r²SCAN gives RuSc6Te2 [P-62m] (-2.25% uniaxial strain parallel to [1-100]) an average strain perpendicular to the loading direction of 1.110 %.
PBEsol predicts that Al3Co6Y2B [P-6m2] (-3% uniaxial strain parallel to [0001]) has an average strain perpendicular to the loading direction of 1.246 %.
r²SCAN gives B5AlP5As [P3m1] (-3% uniaxial strain parallel to [11-20]) an average strain perpendicular to the loading direction of 0.329 %.
r²SCAN gives 15R-SiC [R3m] (+1.6% uniaxial strain parallel to [1-100]) an average strain perpendicular to the loading direction of -0.206 %.
HSE06+D3 predicts that In4Ga2Se5S [P3m1] (+1.2% uniaxial strain along [1-100]) has an average strain perpendicular to the loading direction of -0.312 %.
r²SCAN predicts that ε-TaN [P-62m] (+2% uniaxial strain parallel to [1-100]) has an average strain perpendicular to the loading direction of -0.493 %.
r²SCAN predicts that HfBe2 [P6/mmm] (+1.5% uniaxial strain parallel to [11-20]) has an average strain perpendicular to the loading direction of -0.259 %.
HSE06 gives AlB4N5 [I-4] (+1.5% uniaxial strain along [001]) an average strain perpendicular to the loading direction of -0.352 %.
r²SCAN predicts that Ir2SrO6 [P-31m] (+0.75% uniaxial strain parallel to [0001]) has an average strain perpendicular to the loading direction of -0.132 %.
r²SCAN predicts that RhZnTi4 [P4/nmm] (-0.75% uniaxial strain parallel to [110]) has an average strain perpendicular to the loading direction of 0.274 %.
r²SCAN gives Au8In [I4/mmm] (-0.75% uniaxial strain along [110]) an average strain perpendicular to the loading direction of 0.369 %.
r²SCAN+rVV10 gives WSbBi [I4/mmm] (+1.6% uniaxial strain parallel to [001]) an average strain perpendicular to the loading direction of -0.170 %.
r²SCAN predicts that Al5Ti4Pt [P4/m] (-1.2% uniaxial strain parallel to [001]) has an average strain perpendicular to the loading direction of 0.525 %.
r²SCAN predicts that δ-Pd2Al3 [P-3m1] (-2% uniaxial strain along [1-100]) has an average strain perpendicular to the loading direction of 0.553 %.
r²SCAN+D3(BJ) predicts that Pt5Se6Te4 [P-3m1] (+0.75% uniaxial strain parallel to [1-100]) has an average strain perpendicular to the loading direction of -0.357 %.
r²SCAN predicts that HfNi2Si2 [I4/mmm] (-1% uniaxial strain along [110]) has an average strain perpendicular to the loading direction of 0.290 %.
HSE06+D3 predicts that Ga2TeS [P-3m1] (+0.8% uniaxial strain parallel to [1-100]) has an average strain perpendicular to the loading direction of -0.128 %.
r²SCAN predicts that Bi3Ba6N2 [I4/mmm] (-1% uniaxial strain parallel to [110]) has an average strain perpendicular to the loading direction of 0.256 %.
r²SCAN predicts that Sn3SeTe2 [I4/mmm] (+1.5% uniaxial strain parallel to [001]) has an average strain perpendicular to the loading direction of -0.092 %.
HSE06 predicts that Cd6S2SeTe3 [P3m1] (+2% uniaxial strain parallel to [0001]) has an average strain perpendicular to the loading direction of -0.582 %.
HSE06 gives AlAgS2 [P3m1] (-1% uniaxial strain parallel to [11-20]) an average strain perpendicular to the loading direction of 0.257 %.
HSE06+D3 gives PoBiBr [P3m1] (+1% uniaxial strain parallel to [11-20]) an average strain perpendicular to the loading direction of -0.223 %.
HSE06 gives Mg3Hg2SSe4 [R3m] (+2.4% uniaxial strain parallel to [0001]) an average strain perpendicular to the loading direction of -0.652 %.
PBEsol gives GaCrB2O6 [R-3] (+2.25% uniaxial strain parallel to [0001]) an average strain perpendicular to the loading direction of -0.448 %.
r²SCAN gives Al3Cu2 [P-3m1] (+1.6% uniaxial strain parallel to [1-100]) an average strain perpendicular to the loading direction of -0.445 %.
r²SCAN+rVV10 predicts that Sn2NbS5Se [P3m1] (-2.25% uniaxial strain parallel to [11-20]) has an average strain perpendicular to the loading direction of 0.569 %.
r²SCAN predicts that Pd6Se [R-3m] (+2% uniaxial strain along [1-100]) has an average strain perpendicular to the loading direction of -0.941 %.
r²SCAN predicts that W2Zr3 [I4/mmm] (-0.8% uniaxial strain parallel to [001]) has an average strain perpendicular to the loading direction of 0.281 %.
r²SCAN gives BaRu2SiP [I4mm] (-3% uniaxial strain along [001]) an average strain perpendicular to the loading direction of 0.531 %.
r²SCAN gives Au2Nb3 [I4/mmm] (-1.5% uniaxial strain parallel to [001]) an average strain perpendicular to the loading direction of 0.503 %.
r²SCAN predicts that SnSc2CdO6 [R3] (-0.5% uniaxial strain parallel to [0001]) has an average strain perpendicular to the loading direction of 0.127 %.
r²SCAN predicts that WMoO6 [P4mm] (-1.6% uniaxial strain parallel to [110]) has an average strain perpendicular to the loading direction of 0.449 %.